DFT results

Crystal; Symmetry; System; Method; Remark; Energy of formation [eV per atom]
Mg2RhCoSb2; Ibam, No. 72; -; HSE06; doubtful: it includes the strain energy of another functional's geometry; -0.52
AgTeI; C2/m, No. 12; -; HSE06; doubtful: it includes the strain energy of another functional's geometry; -0.27
Zr5GaSn2; I4/mcm, No. 140; -; BLYP; doubtful: it includes the strain energy of another functional's geometry; -0.40
CoMg4; Pm-3m, No. 221; -; RPA@r2SCAN; -; 0.35
Sc4Rh2AuCu; R-3m, No. 166; -; HSE06; doubtful: it includes the strain energy of another functional's geometry; -0.87
Nb2WSi6; C222, No. 21; -; r2SCAN+SOC; -; -0.43
NbGeTe4; Cmc21, No. 36; sheet, 1L; r2SCAN; doubtful: it includes the strain energy of another functional's geometry; -0.25
Ca2RhGeSn; C2/m, No. 12; -; r2SCAN; -; -0.78